First-principles data

tetragonal intermetallic CsRbCa<sub>2</sub>Bi<sub>2</sub> (P4mm, tetragonal) by TPSS -> electron band mass 0.17 mₑ